1. LaAg4Si2 (space group P2/m, #10): OFR2 computed electronic band gap 0.00 eV
2. NaFeGe2O6 (space group C2/c), (110) surface, 13.1 Å film: HISS (remark: not the ground state) computed electronic band gap 4.78 eV
3. Fe7Co (space group P-6m2, #187), (11-20) surface, 6.1 Å thick film: DFT-HSE06 computed electronic band gap 0.00 eV
4. SrSiV2O8 (space group P-3), (10-10) surface, 13.8 Å film: DFT-r2SCAN computed electronic band gap 3.11 eV
5. CdSn4Se5 (space group I4/m, #87): HISS computed electronic band gap 0.47 eV
6. SrCuBiS3 (space group P2_1/m, #11), (0 0 1) surface, 8.4 Å thick film: DFT-HSE06 computed electronic band gap 2.52 eV
7. Au2AgZn4 (space group R-3m), (10-11) surface, 11.1 Å film: HSEsol computed electronic band gap 0.00 eV
8. Hf2Ta2C3 (space group C2/m), (001) surface, 10.6 Å film: rev-vdW-DF2 computed electronic band gap 0.00 eV
9. K2Mg2Si2O7 (space group P-31m, #162), (10-10) surface, 13.2 Å thick film: SOGGA computed electronic band gap 3.09 eV
10. In5P4Sb (space group Imm2, #44), (0 1 0) surface, 10.6 Å thick film: DFT-HSE06 computed electronic band gap 1.09 eV
11. CsIBr2 (space group R-3m, #166), (10-10) surface, 7.4 Å thick film: HSE12 computed electronic band gap 3.31 eV
12. HfCuSi2 (space group P4/nmm, #129), (1 0 0) surface, 9.1 Å thick film: DFT-r2SCAN computed electronic band gap 0.00 eV
13. W2B3 (space group Imm2, #44): DFT-r2SCAN computed electronic band gap 0.00 eV
14. Mg4Ag5Bi (space group P4/mmm, #123), (1 1 0) surface, 9.5 Å thick film: DFT-HSE06 computed electronic band gap 0.00 eV
15. RaSrCdSb2 (space group Cmc21), (110) surface, 9.4 Å film: LAK computed electronic band gap 1.02 eV
16. Hf4ZrS4Se6 (space group Cm), sheet, 2 layers: rVV10 computed electronic band gap 0.64 eV